formula & system & method & remark & defect segregation energy, E_seg, from the Al3Sc bulk to the boundary (negative for attraction) [eV] \\
\hline
diffusion of the Sc vacancy along the Σ5 (310)[001] symmetric tilt grain boundary in L12 Al3Sc & - & r2SCAN & not checked against measurements & -0.40 \\
diffusion of the Al vacancy along the coincidence interface of Al3Sc(111) with N-terminated TiN(111) & 1:4 surface unit cells, twist angle 0°, in-plane strain in TiN of -3.4% and -3.4% & PBEsol & the same calculation in r2SCAN missed its lab check; an idealized interface & -0.29 \\
diffusion of the Al self-interstitial along the coincidence interface of Al3Sc(111) with two sheets of graphene & lattice-matched at 3:16 surface cells with a 30° twist, mismatch strain of 1.8% and 1.8% taken up by graphene & r2SCAN+rVV10 & the same calculation in r2SCAN missed its lab check; an idealized interface & -2.72 \\
diffusion of the Sc vacancy along the coincidence interface of Al3Sc(111) with N-terminated WC-type TaN(0001) & 1:4 surface unit cells, twist angle 0°, in-plane strain in TaN of -1.6% and -1.6% & RPBE & the same calculation in r2SCAN missed its lab check; an idealized interface & -0.64 \\
diffusion of the Al vacancy along the coincidence interface of Al3Sc(111) with O-terminated α-quartz SiO2(0001) & 3:4 surface unit cells, twist angle 30°, in-plane strain in SiO2 of 1.7% and 1.7% & RPBE & the same calculation in r2SCAN missed its lab check; an idealized interface; a lower structure may exist & -1.70 \\
diffusion of the Al self-interstitial along the coincidence interface of Al3Sc(111) with Ti(0001) & matched at 1:4 surface cells, rotated by 0°, Ti strained by -1.6% and -1.6% & RPBE & the same calculation in r2SCAN missed its lab check; an idealized interface; metastable, as the host can rebuild around the defect & -0.70 \\